DFT results

With r²SCAN, we obtain for amorphous gallium zinc oxide (Ga:Zn = 1:2) with self-trapped holes forming a peroxide defect of charge +2 (on atoms within a few Å of an O site at the VBM, initial O–Zn bond lengths 1.81, 1.89 and 1.89 Å, E_F at the CBM, relative to the pristine film) (remark: a learned potential made the glass; not checked against measurements, and a related check on crystals missed; one site in one model; the holes would rather be in the valence band) a defect formation energy E^f[X^q] for q = +2 of 3.55 eV.
Calculations on Si–N bond cleavage by F⁻ in the silicon nitride cluster model Si(NH2)3-N(SiH3)2 in aqueous solution (extra explicit waters: 3, etchant: 1 M, mechanism: associative) with PBE0-D3(BJ)/SMD//B3LYP-D4 (remark: this method missed its lab check; ωB97M-V's Si-N barriers are far below those from measured etch rates) yield an activation free energy at 25 °C (largest rise from the reactants or any earlier minimum) of 83.8 kJ/mol and a log10 k (Eyring, per bond, k in s⁻¹, 25 °C, 1 M etchant) of -1.9.
Calculations on Cl on the Se site in 2H-tungsten diselenide (P6_3/mmc) with DD-RSH-CAM (remark: not converged with the cell's size; this method missed its lab check) yield a trap level E_t − E_v (+/0) of 1.22 eV and a trap depth E_c − E_t (+/0) of 0.29 eV.
With PBE0-D3(BJ), we obtain for the gas-phase reaction PH2(iBu) → PH + isobutane (remark: not checked against measurements) a ΔrH(298 K) of 190.7 kJ/mol and an entropy change of the reaction at 298 K and 1 bar of 137 J/(mol K).